Simulation summary

formula, space group, system, theory, result
CdSr2Sb2, Cmc2_1, +0.5% axial strain in the [001] direction, DFT (r2SCAN), lowest optical phonon frequency at Γ (imaginary shown as negative) 52.02 1/cm
YSi2TaO8, I-4m2, -, DFT (PBEsol), "lowest optical phonon frequency at Γ (imaginary shown as negative) 114.9 1/cm; orientationally averaged electronic relative permittivity ε_r,∞ 4.181; n_∞ (orientational average) 2.045; Δn (n_e − n_o) 0.083"
Si4GeSn3, P2, -, DFT (LDA), lowest optical phonon frequency at Γ (imaginary shown as negative) 57.68 1/cm
Cs2KRbTe2, P-4m2, -, MACE-MPA-0 (machine-learned potential), lowest optical phonon frequency at Γ (imaginary shown as negative) 26.62 1/cm
NbZrCO, P4/mmm, -, MACE-MPA-0 (machine-learned potential), lowest optical phonon frequency at Γ (imaginary shown as negative) 138.5 1/cm
Au3Cr, Pm-3m, lattice parameters set to CrIr3 values, DFT (r2SCAN), lowest optical phonon frequency at Γ (imaginary shown as negative) 138.5 1/cm
PbCaSr2Te4, P2/m, +1.5% axial strain in the [001] direction, hybrid DFT (HSE06), lowest optical phonon frequency at Γ (imaginary shown as negative) 41.18 1/cm
SrCaF2Br2, P-1, -, SevenNet-0 (machine-learned potential), lowest optical phonon frequency at Γ (imaginary shown as negative) 46.82 1/cm
rock salt strontia, -, strained +2.4% in shear between [001] and [110], rigid-ion Morse (force field), lowest optical phonon frequency at Γ (imaginary shown as negative) 293.8 1/cm
NaScTe2, P-42_1m, -, DFT (LDA), lowest optical phonon frequency at Γ (imaginary shown as negative) -60.67 1/cm
K2CaCdSb2, P-4m2, +1.2% uniaxial strain along [100], DFT (r2SCAN), lowest optical phonon frequency at Γ (imaginary shown as negative) 71.61 1/cm
FeSr2O2F2, I4/mmm, -3.6% axial strain in the [110] direction, DFT (r2SCAN), lowest optical phonon frequency at Γ (imaginary shown as negative) 121.8 1/cm